Simulation summary

| compound | space group | case | theory | remark | result |
|---|---|---|---|---|---|
| NiSi (nickel monosilicide) | Pnma | dissolved Mo, rich limits set by the pure elements or spontaneous vacancies, ignoring other compounds | RPBE on r2SCAN geometries | the same calculation in r2SCAN missed its lab check | equilibrium activation energy for diffusion by the Ni vacancy mechanism, relative to its most stable site (Ni-rich limit) 3.74 eV; equilibrium E$_a$ for Ni-vacancy-assisted diffusion from the ground-state site, Si-rich 2.82 eV |
| fluorinated bixbyite In$_2$O$_3$(111), with 3.4 bridging F per nm², after replacing 2.3 O per nm² by 2 F each | - | 1.78 nm² cell | r2SCAN+rVV10 | a rebuilt layer, which a real surface needn't reach | E$_{VBM}$ − E$_{vac}$ of the slab -7.56 eV; conduction band minimum of the slab relative to vacuum -5.72 eV |